DFT results

According to harmonic transition-state theory on optB88-vdW//rev-vdW-DF2, the reaction Ir(hfac)(CO)* → Ir(CO)* + hfac* on Ir(100) (hfac: hexafluoroacetylacetonate) (remark: the same calculation in rev-vdW-DF2 missed its lab check on barriers; a bond is so stretched that an adsorbate may be little more than its pieces; the barrier may be too low, as DFT didn't follow the whole path) has a log10 of the forward rate constant in s⁻¹ (200 °C) of 5.7, a log10 of the forward rate constant in s⁻¹ (300 °C) of 6.9 and a log10 of the forward rate constant in s⁻¹ (400 °C) of 7.7.
At the harmonic transition-state theory on RPBE//rev-vdW-DF2 level, the reaction HCOOH* → CHOH* + O* on Rh(111) precovered with 1.9 (Cp) per nm² (1.57 nm² cell) (remark: an adsorbed state may be short-lived) shows a log10 of the forward rate constant in s⁻¹ (200 °C) of -0.5, a log10 of the forward rate constant in s⁻¹ (300 °C) of 1.7 and a log10 of the forward rate constant in s⁻¹ (400 °C) of 3.3.